Computed values

r2SCAN meta-GGA run on IrFe2V in P4/mmm, #123 finished: E_form = -0.2 eV atom⁻¹
r2SCAN+U run on Nb3Cr2O10 in P4_2/mnm, #136 finished: E_form = -2.8 eV atom⁻¹
r2SCAN meta-GGA run on Sn2Zn5Pt3 in P-3m1, #164 finished: E_form = -0.5 eV atom⁻¹
r2SCAN+U run on ferrous chromate in I4_1md, #109 finished: E_form = -1.6 eV atom⁻¹
r2SCAN meta-GGA run on Ta2NdRbO6 in P-1, #2 finished: E_form = -3.0 eV atom⁻¹
r2SCAN meta-GGA run on Ni2Ta5C5 in I4/mmm, #139 finished: E_form = -0.5 eV atom⁻¹
r2SCAN meta-GGA run on RuAu2O6 in P-1, #2 finished: E_form = -0.4 eV atom⁻¹
r2SCAN meta-GGA run on Y4Ge in I4/mmm, #139 finished: E_form = -0.2 eV atom⁻¹
r2SCAN meta-GGA run on Fe3Mn5C4 in Amm2, #38 finished: E_form = 0.2 eV atom⁻¹
r2SCAN+rVV10 run on AlScP2 in P3m1, #156 finished: E_form = -1.2 eV atom⁻¹
r2SCAN meta-GGA run on Ta3TiC in Pm, #6 finished: E_form = -0.4 eV atom⁻¹
r2SCAN meta-GGA run on InGe3N5 in P2_1/c, #14 finished: E_form = -0.1 eV atom⁻¹
r2SCAN+U run on manganese(II) orthogermanate in Pnma, #62 finished: E_form = -2.0 eV atom⁻¹
r2SCAN meta-GGA run on NiPd6Hg5 in P4/nmm finished: E_form = -0.2 eV atom⁻¹
r2SCAN+rVV10 run on La2GeTe4 in Pnma, #62 finished: E_form = -1.2 eV atom⁻¹
r2SCAN+rVV10 run on Sc2Sn3N4 in P-3m1 finished: E_form = -0.8 eV atom⁻¹
r2SCAN meta-GGA run on LiAsN2 in I-42d, #122 finished: E_form = -0.2 eV atom⁻¹
r2SCAN meta-GGA run on Ti2HfGe3F18 in P-1, #2 finished: E_form = -3.2 eV atom⁻¹
r2SCAN+rVV10 run on BeZnSe2 in Pna2_1, #33 finished: E_form = -0.9 eV atom⁻¹
r2SCAN meta-GGA run on BiPt2Np2 in P4/mbm, #127 finished: E_form = -1.0 eV atom⁻¹
r2SCAN meta-GGA run on ordered Ba1.5Sr0.5HfReO6 in Pn-3m, #224 finished: E_form = -3.0 eV atom⁻¹
r2SCAN meta-GGA run on Al8Fe3 in C2/c, #15 finished: E_form = -0.2 eV atom⁻¹
r2SCAN meta-GGA run on In5Ru2Mg3 in C2/m, #12, spin-unpolarized finished: E_form = -0.1 eV atom⁻¹
r2SCAN meta-GGA run on Co4Si3 in P2_1, #4 finished: E_form = -0.3 eV atom⁻¹
DFT (PBEsol) run on SnTl2S2 in P-3m1, #164 finished: E_form = -0.4 eV atom⁻¹
r2SCAN meta-GGA run on CuAs2 in P2_1/c, #14 finished: E_form = 0.0 eV atom⁻¹
r2SCAN+U run on TiCu3Ca4O9 in Ima2, #46 finished: E_form = -2.4 eV atom⁻¹
r2SCAN+U+rVV10 run on RhGaFeCuO5 in P3m1, #156 finished: E_form = -1.4 eV atom⁻¹
r2SCAN meta-GGA run on MgZnBeO3 in Cc finished: E_form = -2.5 eV atom⁻¹
r2SCAN meta-GGA run on Ga4Si in P3m1 finished: E_form = 0.2 eV atom⁻¹
r2SCAN meta-GGA run on antiperovskite Li3OBr in Pm-3m finished: E_form = -1.8 eV atom⁻¹
r2SCAN+rVV10 run on MoTaRhO7 in P2_1/c, #14 finished: E_form = -2.1 eV atom⁻¹